First-principles data

At the BLYP level, Al2B (space group No. 166) shows a DOS within ~0.2 eV of EF of 0.281 states/eV per atom.

At the LDA level, ZrHfGeS6 (space group No. 156) (lattice parameters set to ZrTiGeS6 values) shows a calculated energy gap of 0.00 eV.

At the r²SCAN level, W5Mo3 (space group Im-3m) shows a V/N of 15.8 Å³/atom.

At the r²SCAN level, TiWNi2Zn2 (space group No. 164) shows a DOS within ~0.2 eV of EF of 0.379 states/eV per atom, a direction-averaged Drude plasma frequency of 3.390 eV, an ωp (basal plane) of 3.026 eV, a free-carrier plasma energy in the c direction of 4.022 eV, an orientation-averaged ρλ product of 17.19 10⁻¹⁶ Ω m² and an in-plane ρλ product of 20.22 10⁻¹⁶ Ω m².

At the r²SCAN level, KBiSe2 (space group No. 160) (under an applied pressure of 4.5 GPa) shows a low-frequency dielectric constant of 26.6.

According to PBEsol, Rh2In3 (space group P-3m1) (at 8 GPa) has a lowest optical-branch frequency at the BZ center (negative for an imaginary mode) of 113.9 1/cm.

According to PBEsol, W3TaSi8 (space group No. 123) has a bulk modulus B0 of 222 GPa.

According to PBEsol, MgLaNO (space group No. 26) has a formation energy per atom of -1.99 eV/atom.

According to r²SCAN, Hf3ZrN (space group No. 221) has a V/N of 18.4 Å³/atom.

At the BEEF-vdW level, SeO2 (space group No. 15) (remark: without LO-TO splitting) shows a highest optical phonon frequency at Γ of 702 1/cm.

According to HSE06, LuIrCoIn (space group No. 216) has a V/N of 16.8 Å³/atom.

At the PBEsol level, HgZnSSe (space group No. 160) (ε_biax = -1% in the (0001) plane) shows a V/N of 23.5 Å³/atom.

According to HSE06+D3(BJ), TiSTe (space group No. 187) (under an applied pressure of 4.5 GPa) has a DOS within ~0.2 eV of EF of 0.483 states/eV per atom, a spin polarisation near the Fermi level of 20.64 % and a max. atomic spin moment ms of 0.098 Bohr magnetons.

At the PET-OMat-S (machine-learned potential) level, Zn2Cd2SSe2Te (space group No. 38) shows a lowest optical-branch frequency at the BZ center (negative for an imaginary mode) of 37.29 1/cm.

At the HSE06 level, Tl2PtF6 (space group No. 225) (lattice parameters set to Cs2PtF6 values) shows a calculated minimum direct band gap of 4.548 eV.

According to PBEsol, Ba3Mg2Cu2P4 (space group No. 164) has a formation energy per atom of -0.85 eV/atom.